Calculated properties

(110) Cu₅AgNi₂ surface (Pmm2), 10.4 Å film
functional: GAM
remark: doubtful: it includes the strain energy of another functional's geometry
E_surf: 1.20 J m-2

(110) GaInAuCa surface (Cmc2₁), 4.2 Å film
functional: MS1
remark: doubtful: it includes the strain energy of another functional's geometry
E_surf: 0.95 J m-2

(100) Ga₂InAs₂Sb surface (I4̄m2), 10.5 Å film
functional: SevenNet-l3i5 (machine-learned potential)
E_surf: 0.45 J m-2

TaRh3 (P63/mmc), (0001) surface, 6.6 Å film
functional: optB88-vdW
remark: doubtful: it includes the strain energy of another functional's geometry
E_surf: 2.54 J m-2

(112̄0) Sn₂CaTe₃ surface (P3̄m1), 11.1 Å film
functional: MACE-MPA-0 (machine-learned potential)
E_surf: 0.36 J m-2

(100) Ti₅Ge surface (Cmmm), 5.8 Å film
functional: r2SCAN+SOC
remark: doubtful: it includes the strain energy of another functional's geometry
E_surf: 1.81 J m-2

(100) NiCs₂Po₂ surface (Immm), 7.9 Å film
functional: PET-MAD-S 1.6 (machine-learned potential)
E_surf: 0.35 J m-2

(112̄0) TlKI₂ surface (R3̄m), 4.9 Å film
functional: r2SCAN+SOC
remark: doubtful: it includes the strain energy of another functional's geometry
E_surf: 0.14 J m-2

(100) In₃SbTe₂ surface (Immm), 6.5 Å film
functional: SCAN+rVV10
remark: doubtful: it includes the strain energy of another functional's geometry
E_surf: 0.56 J m-2

(110) CoRh surface (P4mm), 5.5 Å film
functional: PET-OMat-S (machine-learned potential)
E_surf: 2.34 J m-2

(112̄0) In₄P₃As surface (P3m1), 6.3 Å film
functional: DFT (r2SCAN)
E_surf: 0.65 J m-2

(112̄0) PdTiGe surface (P6̄m2), 6.4 Å film
functional: DFT-PBEsol
E_surf: 1.88 J m-2